Simulation summary

Within PBEsol ΔSCF on r²SCAN+rVV10 geometries, a Hf atom (in C7H12HfNO; bonded to O, N and 5 C, and to 3 O of the surface) of the adsorbed product of the step O-Hf(C5H5)(NMe2)2* + H2O → O-Hf(C5H5)(NMe2)(OH)* + HNMe2 (earlier: HfCp(NMe2)3 binds at O-H and loses NMe2 as HNMe2) on hydroxylated m-ZrO2(001) slab with 7.5 bridge-bonded OH per nm² of surface (surface coverage 0.93 nm⁻²) (remark: not checked against measurements; the product may have lower forms; less sure for a transition metal in a compound) is found to have a binding-energy shift of the Hf 4f7/2 photoemission line relative to the Hf site bonded to 3 N and 5 C in the gas-phase HfCp(NMe2)3 precursor of 0.95 eV.
Within r²SCAN+rVV10//rev-vdW-DF2, the reaction Ru(cymene)(tmm)* → Ru(cyclo[C(CH(CH3)2)CHCHC(CH2)CHCH])(tmm)* + H* on Ru(0001) precovered with 7.5 NH per nm² (1.59 nm² cell, cymene: p-cymene, tmm: trimethylenemethane) (remark: the same calculation in rev-vdW-DF2 missed its lab check on clean surfaces' barriers; the layer has a lower arrangement that the search missed; any barrier to entering the layer is left out) is found to have a transition-state energy relative to the gas-phase reactant of -0.76 eV.
Within binary-encounter-Bethe (BEB) theory on G0W0 levels//ωB97X-D3(BJ), gaseous CoMe(CO)4 (name: tetracarbonyl(methyl)cobalt) (remark: not checked against measurements) is found to have a peak total electron-impact ionisation cross-section of 18.8 Å² and an electron energy at the ionization cross section maximum of 96 eV.
Within r²SCAN+rVV10, a Ga atom (bonded to 3 C, and to O of the surface) of intact adsorbed GaMe3 on (OH + H)/AlN(10-10) (one Al-OH bond per top Al, one N-H bond per top N) (surface coverage 1.08 nm⁻²) (remark: the surface is metastable, as it has a lower form) is found to have a shortest Ga–C bond length of 1.97 Å, a maximum bond distance r_max(Ga–C) of 2.00 Å, a Ga–O bond length to the surface of 2.10 Å and a height above the topmost non-hydrogen atom of the adsorbate-free surface of 2.0 Å.
Within DFT (r2SCAN), S on Ge's site at the perfect screw dislocation in Ge (germanium) (space group Fd-3m, no. 227) (Burgers vector 1/2⟨110⟩, line along ⟨110⟩, core structure: glide set, reconstructed with a double period, one defect per 16.1 Å of line) (remark: not checked against measurements) is found to have a +2/+1 charge-state transition energy in the bulk crystal, away from the dislocation, referenced to the bulk valence band edge of 0.09 eV and a +1/0 charge-state transition energy in the bulk crystal, away from the dislocation, referenced to the bulk valence band edge of 0.31 eV.
the reaction CO2* → CO* + O* on Ni-terminated δ-Ni2Si(100) (axes b < a < c) precovered with 5.7 CO per nm² (1.05 nm² surface supercell) was studied in r²SCAN+rVV10//rev-vdW-DF2 (remark: the same calculation in rev-vdW-DF2 missed its lab check on clean surfaces' barriers; the layer rearranges into a higher form than its reference, and a lower one may exist), where its reaction barrier measured from the adsorbed reactant equals 0.62 eV, its reverse barrier height, Eb,rev, from products at infinite separation on the surface equals 1.51 eV and its transition-state energy relative to the gas-phase reactant equals 0.31 eV.
Within DFT (PBEsol), an isolated N atom on a single MoSe2 layer (remark: not checked against measurements; the adatom is metastable, as it's lower once it enters or rearranges the surface) is found to have an adsorption energy relative to the free atom (negative = bound) of -2.601 eV.
An In atom (with a share of the trapped electrons; neighbours O at 2.09, 2.17, 2.28 and 2.35 Å; nearest metal In at 2.76 Å; 1.84 Å from the defect) at an O vacancy with one H 2.4 Å away (charge -1; as H on metal; the missing O was bonded to 2 In, 1 Ga and 1 Zn; the metals nearest to the vacant site are In at 1.5 Å, In at 1.8 Å, Zn at 2.6 Å, Ga at 2.9 Å and Zn at 3.7 Å) in amorphous In-Ga-Zn-O (In:Ga:Zn = 5:1:3) was studied in DFT (r2SCAN) (remark: such values missed their lab check, which had only other elements; a learned potential made the glass; it may ionize in a larger cell; metals trap two of the electrons, and in HSE06 such forms are almost never as stable as charge +1), where its quadrupole coupling constant C_Q of ¹¹⁵In equals -190 MHz and its asymmetry ηQ of the quadrupole coupling tensor equals 0.51.
Within RPBE//r²SCAN+rVV10, diamond(111), with one H on each top C atom, after adsorbing 9.1 O per nm² (surface unit cell of 0.88 nm²) (remark: r2SCAN+rVV10 missed its lab check on level shifts) is found to have a modification-induced vacuum level shift, measured against the potential deep inside the slab of 1.16 eV.
Within r²SCAN on HSE06 geometries, In on Hf's site next to S on O's site in monoclinic HfO2 (space group P21/c) (charge 0, spin 1/2, on the O site with 3 Hf at a mean 2.08 Å, about C1 symmetry, nucleus: Hf with 7 O at 2.07 to 2.24 Å and 1 S at 2.82 Å, 2.82 Å from the atom with the most spin) (remark: this charge is never the stable one; the isotropic part lacks core polarization) is found to have an isotropic hyperfine coupling constant of ¹⁷⁷Hf of -12.3 MHz and a dipolar ¹⁷⁷Hf hyperfine coupling constant T (A∥ = a_iso + 2T) of 0.34 MHz.
Within DFT (PBEsol), Rh solute at the Σ5(310)[001] STGB in bcc Mo (1 solute atom per 0.78 nm²) (remark: only its sign in r2SCAN was checked against measurements) is found to have a Rice-Wang embrittlement energy per solute atom, signed negative for embrittlers and positive for cohesion enhancers, solute at its lowest-energy site on either fracture surface of -0.52 eV.
Within r²SCAN with HSE06 band edges, the point defect Fe_i in AlGa7As8 (space group F-43m, no. 216) (chemically ordered alloy) (remark: a lower state may be missing; such peaks were too low in GaN) is found to have a peak emission energy Eem for hole capture at charge 0 (if radiative) of 0.88 eV.
Within DFT (r2SCAN), a free-standing 3.03 nm thick (111) film of AlOs (space group Pm-3m, no. 221) (35 atomic layers thick, Al-terminated top and bottom, current in the [10-1] direction at 300 K, site-projected within atomic spheres) is found to have a fraction of the ballistic conductance carried by layer 19 from the top (Al) of 0.1 %, a fraction of the ballistic conductance carried by layer 20 from the top (Os) of 5.7 %, a fraction of the ballistic conductance carried by layer 21 from the top (Al) of 0.1 %, a fraction of the ballistic conductance carried by layer 22 from the top (Os) of 5.7 %, a fraction of the ballistic conductance carried by layer 23 from the top (Al) of 0.2 % and a fraction of the ballistic conductance carried by layer 24 from the top (Os) of 5.9 %.
O-site vacancy in amorphous quaternary In–Ga–Zn–O, In:Ga:Zn = 1:2:1 (mean of the values at the individual sites) was studied in HSE06 (relaxed in HSE06) + transition-state theory with r²SCAN prefactors (remark: a learned potential made the glass; not checked against measurements; leaves out hops that are too fast for the theory, which lowers the mean), where its log10 k_hop(250 °C) in s⁻¹, minimum-Em vacancy jump, vacancy charge +2 equals 7.0 and its log10 k_hop(400 °C) in s⁻¹, minimum-Em vacancy jump, vacancy charge +2 equals 8.3.
Within ωB97M-V/SMD//B3LYP-D4, the aqueous cleavage of the Si-C bond of SiF3-CH2SiH3 (a cluster model of SiC or SiCO) by water (helped by NH3) (3 further explicit waters, etchant at 1 mol/L, associative path) (remark: this method missed its lab check) is found to have a gas-phase electronic contribution to the activation free energy at 25 °C of 219.3 kJ mol⁻¹, a continuum solvation correction ΔΔG_solv to the free-energy barrier at 25 °C of -71.6 kJ mol⁻¹, a zero-point vibrational energy (ZPVE) contribution to the Gibbs energy of activation at 25 °C of -14.0 kJ mol⁻¹, a thermal correction to ΔH‡ at 25 °C (ZPE not included) of -2.0 kJ mol⁻¹ and an activation entropy term −TΔS‡ at 25 °C of 3.4 kJ mol⁻¹.
Within DD-r²SCAN, Au on Si's site next to interstitial C in diamond cubic Si (space group Fd-3m) (net spin 1 μB at charge 0 and 0 μB at charge -1) (remark: the spin is unsure; the same atoms are lower as another defect; may be a broken-symmetry spin state; such values missed their lab check) is found to have a vertical luminescence energy for conduction-band electron capture, initial defect charge 0 of 0.51 eV, an E_opt (vertical), electron photoionization to the conduction band from charge -1 of 0.67 eV, an Eem for hole capture at q = -1 (vertical, if radiative) of 0.47 eV and a vertical absorption energy for exciting a valence band electron to the defect at charge 0 of 0.64 eV.
Within PW6B95-D3(BJ)//ωB97X-D3(BJ), the gas-phase ligand-exchange reaction HfI4 + GeH4 → HfHI3 + GeH3I (remark: not checked against measurements) is found to have a ΔH of reaction at 298 K of 118.1 kJ mol⁻¹.
Within DFT (r2SCAN), lanthanum- and yttrium-doped Pca2_1 HfO2 with the two dopants on 3.12% and 3.12% of the cation sites respectively and 1.56% of the O sites vacant for charge compensation (zero external stress, random alloy modelled by one Hf30LaYO63 SQS) (remark: not checked against measurements) is found to have a bulk modulus K (VRH) of 207 GPa and a shear modulus (Voigt–Reuss–Hill average) of 108 GPa.
Within r²SCAN molecular dynamics, a recoiling P atom in InP (indium(III) phosphide) (space group F-43m, no. 216) (4 In nearest neighbours, 144-atom supercell at 0 K, initial velocity ~3° from [111] and 68° from the vector to one of those neighbours, aimed to miss the In atom 4.4 Å ahead by 2.2 Å) (remark: not checked against measurements) is found to have a TDE for any surviving defect of 8.69 eV and a TDE for Frenkel pair production (PKA or any other atom) of 8.69 eV.
The point defect Cr_Ti in anatase titania (total magnetic moment 2 μB for q = 0 and 3 μB for q = -1) was studied in r²SCAN + one-dimensional multiphonon theory with HSE06 coupling (remark: the carrier changes its orbital on the way; the host also self-traps holes; from an extrapolated curve; other routes probably dominate; such values missed their lab check badly, and real capture can be far faster), where its hole capture cross section by direct multiphonon emission at room temperature for the defect in charge state -1 equals 3.2e-17 cm².
Within DD-r²SCAN, Sc on Sn's site in rutile SnO2 (space group P42/mnm) (in its lowest form at each charge) (remark: the supercell may bias an open shell's anisotropy; not checked against measurements) is found to have a lowest eigenvalue of the elastic dipole tensor in charge state 0 (positive for lattice expansion) of 1.6 eV, an intermediate eigenvalue of the elastic dipole tensor in charge state 0 (positive for lattice expansion) of 4.7 eV and a largest eigenvalue of the defect force-dipole tensor at charge 0 (positive when the defect expands the lattice) of 8.3 eV.
Within HSE06 on r²SCAN geometries, a Zn atom (bonded to 4 O; 3.18 Å from the defect) at interstitial H (charge -1; as H on metal; nearest metals Zn at 1.6 Å, Ga at 1.8 Å, Ga at 2.9 Å, Zn at 3.1 Å and Zn at 3.2 Å) in amorphous Ga-Zn oxide (Ga:Zn = 2:1) (remark: such values missed their lab check; a learned potential made the glass; usually not the lowest form at this charge) is found to have a QCC C_Q for Zn-67 of -26.6 MHz.
Within DFT (r2SCAN), an O atom (bonded to 1 Ga and 3 Zn; 3.80 Å from the defect) at interstitial H (charge +1; as a hydroxyl; nearest metals Zn at 2.5 Å, In at 2.5 Å, In at 2.8 Å, In at 2.9 Å and Ga at 2.9 Å) in amorphous In-Ga-Zn oxide (In:Ga:Zn = 3:1:2) (remark: such values missed their lab check; a learned potential made the glass) is found to have a ¹⁷O quadrupole coupling C_Q (eQV_zz/h) of -3.06 MHz and an asymmetry ηQ of the quadrupole coupling tensor of 0.48.
Within r²SCAN on HSE06 geometries, B on C's site next to Be on Si's site in 4H-SiC (space group P63mc) (4H polytype, charge -2, spin 1/2, on the hexagonal site of Si and the quasi-cubic site of C, about Cs symmetry, nucleus: C with 3 Si at 1.84 to 1.85 Å and 1 Be at 1.85 Å, 3.11 Å from the atom with the most spin, mean of 2 alike) (remark: in a test radical the isotropic part was over 25% off the all-electron value) is found to have an A_iso(¹³C) of 19.1 MHz and an axial component b of the carbon-13 hyperfine tensor (A∥ = a + 2b) of 4.13 MHz.